With r2SCAN meta-GGA, we obtain for TaVPt6 (space group P4/mmm) a cell volume per atom of 15 Å³ per atom. With r2SCAN meta-GGA, we obtain for HfMn3Co8Si4 (space group Pm-3m, #221) a cell volume per atom of 11 Å³ per atom.